DFT results

1. Zn4AlP (F-43m): DFT (LDA) net magnetization 0.0 μB/atom
2. germanium arsenide (C2): r2SCAN+D4 net magnetization 0.0 μB/atom
3. Ta2Fe3Co (P6_3/mmc): DFT-r2SCAN net magnetization 1.4 μB/atom
4. Sr3CoO5 (P6_3): DFT-r2SCAN (remark: the magnetic order is undecided) net magnetization 0.0 μB/atom
5. SrMg2Hf3N6 (P-3m1): DFT-r2SCAN net magnetization 0.0 μB/atom
6. CdGeAsP (I2_12_12_1): DFT-r2SCAN net magnetization 0.0 μB/atom
7. Cs2AgAuCl6 (P-1): r2SCAN+rVV10 net magnetization 0.0 μB/atom
8. Mg2Ir5ZnB2 (P4/mbm): DFT-PBE net magnetization 0.0 μB/atom